formula & symmetry & functional & refractive index at long wavelengths & electronic permittivity & refractive index at 589 nm & birefringence at long wavelengths & birefringence at 589 nm & onset of direct absorption at 1 per μm [eV] \\
\hline
Ba4SiSb4 & P42/nmc & r2SCAN+rVV10 shifted to the HSE06 gap & 3.20 & 10.3 & 3.48 & 0.087 & 0.182 & 1.02 \\